Compound; Space group; Case; Theory; Remark; Surface energy [J/m2]; experimental value
Co (cobalt); Fm-3m; (2 2 3) slab, non-reconstructed, misoriented from the (111) plane; PBEsol; not checked against measurements; 2.75; Co (Fm-3m): mean surface energy 1.95 J/m² (solid-vapour, near melting point)